Computed values

When MgFe2Ni3Sb3 (Imm2, orthorhombic) is calculated with r2SCAN, the magnetization allowing for noncollinear spins is 0.50 T and the energy of the FM state above the lowest magnetic order (collinear or noncollinear) is 4 meV per magnetic atom. We ran r2SCAN+rVV10 on AgRuO(PO4) (C2/m, monoclinic) and found that its computed direct band gap is 0.73 eV. When NbVO5 (P4/n, tetragonal) is calculated with HSE06, the computed VBM–CBM gap is 3.2 eV. We ran r2SCAN on W6Co5Al2 (C2/m) and found that its heat of formation is 0.0 eV/atom. We ran HSE06 on P2SI4 (Fdd2, orthorhombic) and found that its computed direct band gap is 2.86 eV. When TaOs2 (I4_1/amd, tetragonal) is calculated with r2SCAN, the heat of formation is -0.2 eV/atom. We ran r2SCAN on BaHfWO6 (P2_12_12_1, orthorhombic) and found that its mean atomic volume is 14 Å^3/atom. We ran r2SCAN on InAlSi2S6 (R3) and found that its B_0 is 31 GPa. We ran AMSET (on r2SCAN's bands) on CsBiSe2 (C2/c, monoclinic) (light: 520, lifetime: 1, gap: HSE06, bands: semilocal) and found that its μ_n in the cell is 6.6 cm2/V·s and its hole drift mobility in the PV cell is 0.8 cm2/V·s. When IrWSe5 (P1, triclinic) is calculated with r2SCAN+rVV10, the heat of formation is -0.4 eV/atom. When Sr5La3Ga2V6O24 (Cm, monoclinic) (double counting: fixed, bands: r2scan, kelvin: 600) is calculated with r2SCAN+DMFT at 600 K with a fixed double counting, paramagnetic, the DMFT gap in the paramagnetic phase is 0.0 eV, the max. long-lived local moment m_z (DMFT, PM phase) is 0.81 Bohr magnetons and the largest equal-time local moment ⟨m_z²⟩^(1/2) from dynamical mean-field theory (DMFT) is 1.66 Bohr magnetons. We ran r2SCAN+rVV10 on pseudocubic Si3P4 (P-43m) and found that its computed direct band gap is 0.67 eV. We ran r2SCAN on SrNbWTe5 (P-1) and found that its ρ is 7.06 g cm⁻³, its formation energy ΔE_cp relative to the most competing phases is 90 meV atom⁻¹, its cohesive energy is 4.11 eV/atom and its total DOS at the Fermi energy is 0.29 per eV per atom. We ran r2SCAN+U on TiNb2O5 (P-1, triclinic) and found that its heat of formation is -2.8 eV/atom. When ScWRu2 (Fm-3m, cubic) is calculated with PBEsol, the ρ is 11.88 g cm⁻³, the formation energy ΔE_cp relative to the most competing phases is 101 meV atom⁻¹ and the total DOS at the Fermi energy is 0.86 per eV per atom. We ran r2SCAN on SmGdCrNiSi4(011) (Pmmn, orthorhombic) and found that its electron work function is 3.4 eV. We ran r2SCAN on Ga2AlB3 (P-1, triclinic) and found that its mean atomic volume is 13 Å^3/atom. We ran r2SCAN+rVV10 on rhombohedral perovskite cesium germanium bromide and found that its computed VBM–CBM gap is 1.2 eV. We ran r2SCAN+rVV10 on ScIn3S6 (I4_1/amd, tetragonal) and found that its heat of formation is -1.1 eV/atom. We ran r2SCANh on KNa3(O2)4 (C2/m) and found that its heat of formation is -0.9 eV/atom. We ran r2SCAN+rVV10 on GaSn2Sb (I-42d, tetragonal) and found that its magnetization M is 0.0 μB/atom. We ran r2SCAN+rVV10 on MgAuScSiS4 (P1, triclinic) and found that its heat of formation is -1.3 eV/atom. We ran r2SCAN on Co3Ga4 (R-3m) and found that its magnetization M is 0.0 μB/atom. When K3CoSn4 (Pmmn, orthorhombic) is calculated with r2SCAN, the max. atomic moment is 1.89 Bohr magnetons, the saturation magnetisation μ_0M_s is 0.00 T and the energy advantage of parallel spin alignment over the best alternative arrangement is -87 meV per magnetic atom.